Simulation summary

Crystal & System & Functional & Remark & Result \\
\hline
β-Si$_3$N$_4$(0001) with 6.0 × 10¹⁴ Cl/cm² and 6.0 × 10¹⁴ NH/cm² & etch step (*N)2SiCl2 + HF(g) → (*N)SiCl2F + *NH (HF breaking the Si-N back bond; once the site has reacted with 1 HCl; the site also has a dative bond to *NH2), A$_{cell}$ = 1.50 nm² & HSE06-D3(BJ)//r2SCAN+rVV10 & one edge is a state of the slab's back & calculated initial thin-slab band gap including surface states 4.86 eV; energy of the highest occupied state of the initial slab, referenced to vacuum -7.23 eV; lowest unoccupied orbital energy of the initial slab on the absolute vacuum scale -2.37 eV; calculated transition-state bandgap of the thin slab with surface states 4.92 eV \\
dimerized Si$_{0.5}$Ge$_{0.5}$(100)-(2×1) with all dimer atoms singly capped by hydrogen & etch step (*GeH)(*Si)2SiH + H(g) → (*GeH)(*Si)SiH2 + *Si• (H• breaking the Si-Si back bond), at a site with one Si that starts bonded to H at 1.49, Si at 2.35, Si at 2.36 and Ge at 2.46 Å, whose 2.36 Å bond breaks, 1.22 nm² cell & HSE06-D3(BJ)//r2SCAN+rVV10 & its k-points omit Γ, so the gap may be too wide; one random arrangement of the alloy & calculated initial thin-slab band gap including surface states 2.07 eV; energy of the highest occupied state of the initial slab, referenced to vacuum -5.27 eV; lowest unoccupied orbital energy of the initial slab on the absolute vacuum scale -3.20 eV; calculated band gap of the thin slab with adsorbed products, including surface states 1.20 eV \\
OH-terminated α-cristobalite SiO$_2$(101) with 4.9 OH nm⁻² as single silanols & reaction O-W(NtBu)2(NMe2)* + N2H4 → O-W(NtBu)2(NHNH2)* + HNMe2 (co-reactant's ligand exchange; following O-H* + W(NtBu)2(NMe2)2 → O-W(NtBu)2(NMe2)* + HNMe2; the grafted W is bonded to one O of the surface), A$_{cell}$ = 1.63 nm² & HSE06-D3(BJ)//r2SCAN+rVV10 & - & calculated band gap of the thin slab before the reaction step (surface states included) 5.08 eV; energy of the slab's highest occupied state with respect to vacuum prior to reaction -6.15 eV; position of the initial slab's lowest empty electronic state relative to E$_{vac}$ -1.07 eV; calculated transition-state bandgap of the thin slab with surface states included 4.28 eV; calculated electronic gap of the thin slab model with its surface states following the reaction and release of any volatile product 4.93 eV; vacuum-aligned highest occupied eigenvalue of the slab in the final state without any gas-phase product -6.41 eV \\
fluorinated wurtzite ZnO(10$\bar{1}$0) with 11.9 F per nm² & etch step HF(g) → F (on 3 Zn) + H (on 1 O), with the surface's O-Zn parted (HF splitting its H-F bond, starting over Zn and O), A$_{cell}$ = 1.34 nm² & r2SCAN+rVV10 & the saddle covers only a later part of the step; the surface is metastable, as it has a lower form & calculated transition-state bandgap of the thin slab with surface states 1.69 eV \\
hydroxylated monoclinic ZrO2(-111), with 4.5 bridging OH per nm² & reaction O-Zr(NMe2)3* → O-ZrH(NMe2)2* + MeN=CH2 (β-hydride elimination; following O-H* + Zr(NMe2)4 → O-Zr(NMe2)3* + HNMe2; the grafted Zr is bonded to two O of the surface), 1.33 nm² cell & r2SCAN+rVV10 & - & calculated band gap of the thin slab before the reaction step (surface states included) 3.14 eV; calculated transition-state bandgap of the thin slab with surface states included 3.29 eV; calculated electronic gap of the thin slab model with its surface states following the reaction and release of any volatile product 3.52 eV \\
In$_2$O$_3$(111) (bixbyite), fluorinated with 10.1 F atoms per nm² & etch step *InF3 + HF(g) → *InF3-F + H (on 1 O) (HF splitting its H-F bond), at a site with one In that starts bonded to O at 2.09, O at 2.17, O at 2.29, F at 2.11, F at 2.16 and F at 2.24 Å, 1.78 nm² cell & HSE06-D3(BJ)//r2SCAN+rVV10 & one edge is a state of the slab's back; the surface has many forms, and lower ones may exist & calculated initial thin-slab band gap including surface states 2.50 eV; energy of the highest occupied state of the initial slab, referenced to vacuum -8.45 eV; lowest unoccupied orbital energy of the initial slab on the absolute vacuum scale -5.96 eV; calculated transition-state bandgap of the thin slab with surface states 2.52 eV \\
Si(100)-(2×1), with one H on each dimer atom & reaction Si-H* + Zr(NEtMe)4 → Si-Zr(NEtMe)3* + HNEtMe (ligand exchange on a hydrogen-ended surface), 1.18 nm² cell & HSE06-D3(BJ)//r2SCAN+rVV10 & crowded by its periodic images; its k-points omit Γ, so the gap may be too wide; the saddle covers only part of the step & calculated transition-state bandgap of the thin slab with surface states included 2.04 eV \\
amorphous Si$_2$N$_2$O with surface concentrations [NH$_2$] = 1.7 nm⁻², [OH] = 3.4 nm⁻² and [NH] = 3.4 nm⁻² & etch step (*NH)2(*O)SiF + H2O(g) → (*NH)2SiF(OH) + *OH (H2O breaking the Si-O back bond), Si site with initial bond lengths Si–F 1.59 Å, Si–O 1.64 Å, Si–N 1.69 and 1.71 Å, 1.64 Å bond cleaved, 1.18 nm² cell & HSE06-D3(BJ)//r2SCAN+rVV10 & its edge-sharing tetrahedra may be unusually reactive; one patch of a glass that a learned potential made; one site of one small amorphous model; the surface is metastable, as it has a lower form & calculated band gap of the thin slab with adsorbed products, including surface states 5.27 eV \\